{"formula": "gas-phase reaction MoCl5 + SiH3OSiOSiH3 → Mo(SiCl(OSiH3)2)Cl4", "case": "second reactant: a molecular model of a twofold Si, which is a silylene; surface modeled: silica", "xc": "ωB97M-V//ωB97X-D3(BJ)", "remark": "not checked against measurements; the new group bends back onto the metal, which a surface may not allow", "enthalpy change of the reaction at 298 K [kJ mol⁻¹]": -223.7, "Gibbs free energy of reaction at 100 °C and 1 bar [kJ mol⁻¹]": -147.4, "Gibbs free energy of reaction at 200 °C and 1 bar [kJ mol⁻¹]": -126.7, "Gibbs free energy of reaction at 300 °C and 1 bar [kJ mol⁻¹]": -106.1, "Gibbs free energy of reaction at 400 °C and 1 bar [kJ mol⁻¹]": -85.7}
{"formula": "gas-phase reaction Ti(C5Me5)(OMe)3 + H2O → Ti(OH)(OMe)3 + C5Me5H", "xc": "PBE0-D3(BJ)", "remark": "not checked against measurements", "reaction enthalpy ΔHr at T = 298 K [kJ mol⁻¹]": 19.8, "molar reaction entropy Δ_rS_m at 298 K and 1 bar [J/(mol K)]": 69}
{"formula": "gas-phase reaction Al(CH3)3 + Si(O)(OSiH3)2 → Al(OSi(CH3)(OSiH3)2)(CH3)2", "case": "second reactant: a molecular model of a silanone, which is an Si=O; surface modeled: silica", "xc": "PBE0-D3(BJ)//ωB97X-D3(BJ)", "remark": "not checked against measurements; the new group bends back onto the metal, which a surface may not allow", "enthalpy change of the reaction at 298 K [kJ mol⁻¹]": -373.8}
{"formula": "gas-phase reaction AlBr3 + H2O → AlBr2(OH) + HBr", "xc": "CCSD(T)//PBE0-D3(BJ)", "remark": "not checked against measurements", "reaction enthalpy ΔHr at T = 298 K [kJ mol⁻¹]": 14.7}
{"formula": "ligand-exchange pathway from VOCl₃ + Al(CH₃)₃ to VO(CH₃)Cl₂ + Al(CH₃)₂Cl in the gas phase", "xc": "CCSD(T)//ωB97X-D3(BJ)", "remark": "not checked against measurements", "enthalpy change of the reaction at 298 K [kJ mol⁻¹]": -56.5}
{"formula": "the gas-phase reaction Si(CH3)3(OH) → Si(CH3)2(OH) + CH3", "xc": "CCSD(T)//PBE0-D3(BJ)", "remark": "not checked against measurements", "reaction enthalpy ΔrH at T = 298 K [kJ mol⁻¹]": 388.7}
{"formula": "gas-phase reaction Ir(MeCp)(cod) → IrH(cod) + cyclo[C(CH2)CHCHCHCH]", "case": "cod: 1,5-cyclooctadiene", "xc": "CCSD(T)//PBE0-D3(BJ)", "remark": "not checked against measurements", "reaction enthalpy ΔrH at T = 298 K [kJ mol⁻¹]": 360.9}
{"formula": "the gas-phase reaction Ga(NMe2)3 + HF → GaF(NMe2)2 + HNMe2", "xc": "ωB97M-V//PBE0-D3(BJ)", "remark": "not checked against measurements", "reaction enthalpy ΔHr at T = 298 K [kJ mol⁻¹]": -61.5, "free energy change ΔG for the reaction at 298 K, 1 bar [kJ mol⁻¹]": -74, "free energy change ΔG for the reaction at 500 K, 1 bar [kJ mol⁻¹]": -83, "free energy change ΔG for the reaction at 700 K, 1 bar [kJ mol⁻¹]": -91}
{"formula": "gas-phase reaction cyclo[CH(CH2CH3)CH2CH2CH2CH2CH2] → cyclo[CH(CH2CH3)CH2CH2CH2CHCH] + H2", "xc": "ωB97M-V//PBE0-D3(BJ)", "remark": "not checked against measurements", "reaction enthalpy ΔrH at T = 298 K [kJ mol⁻¹]": 124.4}
{"formula": "the gas-phase reaction TiCl3(NHEt) → TiHCl3 + HN=CHMe", "xc": "r²SCAN-D4//PBE0-D3(BJ)", "remark": "not checked against measurements", "reaction enthalpy ΔHr at T = 298 K [kJ mol⁻¹]": 231.3}
{"formula": "gas-phase abstraction pathway from Cu(dmap)2 + H to Cu(CH₃N(CH₃)CHCH(CH₃)O)(dmap) + H₂", "case": "dmap: 1-dimethylamino-2-propoxide", "xc": "PBE0-D3(BJ)//ωB97X-D3(BJ)", "remark": "the same calculation in ωB97M-V missed its lab check on transition metals' reaction enthalpies", "enthalpy change of the reaction at 298 K [kJ mol⁻¹]": -77.0}
{"formula": "the gas-phase ligand exchange SnCl4 + SiH2Cl2 → SnHCl3 + SiHCl3", "xc": "CCSD(T)//ωB97X-D3(BJ)", "remark": "not checked against measurements", "enthalpy change of the reaction at 298 K [kJ mol⁻¹]": -21.0}
{"formula": "the gas-phase reaction GeH3(NHMe) → GeH2 + MeNH2", "xc": "ωB97M(2)//PBE0-D3(BJ)", "remark": "not checked against measurements", "reaction enthalpy ΔHr at T = 298 K [kJ mol⁻¹]": 152.9}
{"formula": "gas-phase reaction SiH3OCH(CH2N(CH3)2)(CH3) → CH3N(CH3)CH2C(CH3)O + SiH4", "xc": "ωB97M-V//PBE0-D3(BJ)", "remark": "not checked against measurements", "reaction enthalpy ΔrH at T = 298 K [kJ mol⁻¹]": 147.0}
{"formula": "ligand-exchange pathway from SiCl(CH₃)₃ + Al(CH₃)₃ to Si(CH₃)₄ + Al(CH₃)₂Cl in the gas phase", "xc": "PW6B95-D3(BJ)//ωB97X-D3(BJ)", "remark": "not checked against measurements", "enthalpy change of the reaction at 298 K [kJ mol⁻¹]": -59.9}
{"formula": "gas-phase reaction Al(CH3)3 + cyclo[NHSiH2NHSiH2] → Al(cyclo[NSiH2NHSiH2])(CH3)2 + CH4", "case": "second reactant: a molecular model of a silazane ring of two Si; surface modeled: silicon nitride", "xc": "PW6B95-D3(BJ)//ωB97X-D3(BJ)", "remark": "not checked against measurements; a structure keeps a stray imaginary mode", "enthalpy change of the reaction at 298 K [kJ mol⁻¹]": -125.5}
{"formula": "the gas-phase addition Ta((CH3)3CN)(N(CH3)2)3 + H2 → TaH((CH3)3CNH)(N(CH3)2)3", "xc": "r²SCAN-D4//ωB97X-D3(BJ)", "remark": "not checked against measurements", "enthalpy change of the reaction at 298 K [kJ mol⁻¹]": 16.9}
{"formula": "gas-phase reaction IrO2 → IrO + O", "xc": "ωB97M-V//PBE0-D3(BJ)", "remark": "not checked against measurements; spin-orbit coupling is treated only roughly", "reaction enthalpy ΔrH at T = 298 K [kJ mol⁻¹]": 523.1}
{"formula": "gas-phase silyl group transfer between HfF₄ and SiH₄ producing Hf(SiH₃)F₃ and HF", "xc": "PW6B95-D3(BJ)//ωB97X-D3(BJ)", "remark": "not checked against measurements", "enthalpy change of the reaction at 298 K [kJ mol⁻¹]": 215.8}
{"formula": "gas-phase reaction PH2Br → PH + HBr", "xc": "CCSD(T)//PBE0-D3(BJ)", "remark": "not checked against measurements", "reaction enthalpy ΔHr at T = 298 K [kJ mol⁻¹]": 218.6}
{"formula": "gas-phase reaction ZnMe(OiPr) → ZnHMe + Me2CO", "xc": "r²SCAN-D4//PBE0-D3(BJ)", "remark": "not checked against measurements", "reaction enthalpy ΔHr at T = 298 K [kJ mol⁻¹]": 93.2}
{"formula": "the gas-phase reaction AlI → Al + I", "xc": "RPBE//PBE0-D3(BJ)", "remark": "not checked against measurements", "reaction enthalpy ΔrH at T = 298 K [kJ mol⁻¹]": 333.9}
{"formula": "gas-phase reaction BH2N(CH3)2 → CH3NCH2 + BH3", "xc": "PBE0-D3(BJ)", "remark": "not checked against measurements", "reaction enthalpy ΔrH at T = 298 K [kJ mol⁻¹]": 274.0, "ΔrS at 298 K, 1 bar [J/(mol K)]": 159}
{"formula": "gas-phase reaction CH3CH2CCH → CH2CCH + CH3", "xc": "r²SCAN-D4//PBE0-D3(BJ)", "reaction enthalpy ΔrH at T = 298 K [kJ mol⁻¹]": 283.2}